First-principles data

RPBE-D3//r²SCAN+rVV10 predicts that atomic N adsorbed on amorphous SiO2 with 2.1 OSiMe3 and 2.1 OH per nm² (coverage 0.69 per nm²) (remark: not checked against measurements; distant slab atoms move, so it may depend on the cell's size; one small patch, and a learned potential made the glass; the surface is metastable, as it has a lower form; at best metastable, as a reacted form is lower in r2SCAN+rVV10; a bond of the surface opens) has a ΔE_ads (negative means binding) of -1.42 eV and an E(adsorbate/surface) − E(surface) − ½E(N2) of 3.64 eV.